## trigonal CsRbSSe [No. 156]
r2SCAN+rVV10 results
energy above hull: 28 meV/atom
cohesive energy: 2.96 eV/atom
density: 3.57 g/cm³

## Ni2Pt2Cu3 [C2/m]
r2SCAN meta-GGA results
bulk modulus: 202 GPa

## orthorhombic chromium gold germanide (CrAu14Ge) [No. 38]
r2SCAN meta-GGA results
mean Bader charge (Cr): 0.99 e
mean Bader charge (Au): -0.09 e
mean Bader charge (Ge): 0.31 e

## tetragonal strontium rhodium tantalum oxide (Sr2RhTaO6) [No. 87]
r2SCAN meta-GGA results
mean Bader basin volume (Sr): 15.8 Å³
mean Bader basin volume (Rh): 11.3 Å³
mean Bader basin volume (Ta): 8.8 Å³
mean Bader basin volume (O): 12.3 Å³

## tetragonal AuFr5O2Te [No. 123]
r2SCAN+rVV10 results
electron effective mass: 0.50 m_e

## tetragonal intermetallic TaPt9In2 [No. 123]
r2SCAN meta-GGA results
states at the Fermi level: 0.38 per eV per atom

## monoclinic calcium scandium hafnium arsenide (Ca3Sc2HfAs6) [No. 12]
r2SCAN meta-GGA results
wavelength (dip in reflectance): 400 nm
reflectance (dip in reflectance): 25 %

## skutterudite NdOs4Sb12
r2SCAN meta-GGA results
electrons per atom (filled shells, Nd 5d): 2.1
band centre from the Fermi level (filled shells, Nd 5d): -2.57 eV
electrons per atom (filled shells, Os 5d): 7.3
band centre from the Fermi level (filled shells, Os 5d): -1.99 eV
electrons per atom (filled shells, Sb 5s): 1.7
band centre from the Fermi level (filled shells, Sb 5s): -9.09 eV

## tetragonal intermetallic Ca2YIn9 [No. 123]
r2SCAN meta-GGA results
interband ε2 (0.5 eV): 71
interband ε2 (0.75 eV): 67
interband ε2 (1 eV): 51
interband ε2 (1.25 eV): 50
interband ε2 (1.5 eV): 42
interband ε2 (2 eV): 17

## cubic Cl6GeRb2 [No. 225]
r2SCAN+rVV10 results
electrons per atom (filled shells, Rb 4p): 6.0
band centre from the valence band top (filled shells, Rb 4p): -8.46 eV
electrons per atom (filled shells, Ge 4s): 1.1
band centre from the valence band top (filled shells, Ge 4s): -9.14 eV
electrons per atom (filled shells, Ge 4p): 2.0
electrons per atom (filled shells, Cl 3p): 5.5

## tetragonal intermetallic NbMnAl2 [No. 123]
r2SCAN meta-GGA results
largest spin moment within a sphere: 3.62 μB

## tetragonal intermetallic V3WMo4 [No. 123]
r2SCAN meta-GGA results
shear modulus: 95.3 GPa
Young's modulus: 254 GPa
Poisson ratio: 0.33
density: 10.2 g/cm³
hydrostatic bulk modulus: 253 GPa
universal anisotropy index: 0.55